DFT results

| crystal | space group | system | theory | remark | electron effective mass m* [mₑ] |
|---|---|---|---|---|---|
| Lu2SSe2 | Immm | - | SCAN | - | 0.38 |
| NaBaTiBiO6 | F-43m | +1% equibiaxial strain in (001), other strain components zero | DFT-PBEsol | doubtful | 0.35 |
| ZrPtS3Se | Pm | - | r²SCAN+rVV10 | - | 0.46 |
| Mg2ZrPbO6 | R3 | - | DFT-r2SCAN | - | 0.59 |